Formula & Space group & Case & Method & H adsorption energy (HSE06) [eV] \\
\hline
MoGaAl & Cmcm & (010) slab & the study of adsorption in HSE06 (starting from r2SCAN+rVV10's structures) & -0.29 \\